When a sheet of strontium hydride iodide (SrHI) (#129) (number of layers: 1) is calculated with MVS, the electron affinity is 2.31 eV.

When a (100) slab of HgZn2Te3 (#119) (d_slab = 6.6 Å) is calculated with HSE06 hybrid DFT, the electron affinity is 3.50 eV.

When a (101) slab of Ra2TeH2 (#139) (d_slab = 12.7 Å) is calculated with DFT (PBEsol), the electron affinity is 0.91 eV.

When the (110) surface of MgHg2SSe2 (Cmc21) (12.6 Å film) is calculated with r2SCAN meta-GGA, the electron affinity is 4.40 eV.